1. hcp rhenium in P63/mmc, No. 194, isolated Ir solute atom: r²SCAN (remark: it replaces Re) dissolution energy from the elemental solute -0.90 eV, E_sol at the solubility limit 0.05 eV, solute relaxation volume -0.8 Å³ per solute atom, strongest impurity–vacancy binding energy (vacancy on a neighbouring site) 0.01 eV
2. ScAg2Al in Fm-3m, dilute Mn solute: r²SCAN (remark: it replaces Ag; with a chemical potential of -0.07 eV for the replaced atom) dissolution energy from the elemental solute 0.32 eV
3. rock-salt titanium carbide, dilute B substituting for C: r²SCAN (remark: with a chemical potential of -0.93 eV for the replaced atom) dissolution energy from the elemental solute 0.29 eV
4. anti-CdCl2-type diyttrium carbide, isolated Cu solute atom: r²SCAN+rVV10 (remark: it replaces C; with a chemical potential of -1.28 eV for the replaced atom) dissolution energy from the elemental solute 1.21 eV
5. tantalum molybdenum nitride (TaMoN) in P4/nmm, No. 129, isolated Ga solute atom: r²SCAN (remark: it replaces Ta; with a chemical potential of -1.63 eV for the replaced atom) dissolution energy from the elemental solute 1.08 eV
6. zirconium titanium nitride (ZrTi3N4) in Pm-3m, No. 221, isolated Al solute atom: r²SCAN (remark: it replaces Zr; with a chemical potential of -2.88 eV for the replaced atom) dissolution energy from the elemental solute -1.83 eV
7. barium nickel silicide (BaNi2Si) in Pmmn, No. 59, isolated Cr solute atom: r²SCAN (remark: it replaces Si; with a chemical potential of -1.82 eV for the replaced atom) dissolution energy from the elemental solute 0.90 eV
8. EuZn2Ge2 in P4/nmm, dilute Se solute: r²SCAN (remark: it replaces Ge; with a chemical potential of -0.06 eV for the replaced atom) dissolution energy from the elemental solute -0.64 eV